{"compound": "Mn₇Cu₂Bi₈", "space_group": "P-3m1", "method": "r2SCAN+rVV10", "DOS at EF [per eV per atom]": 0.30}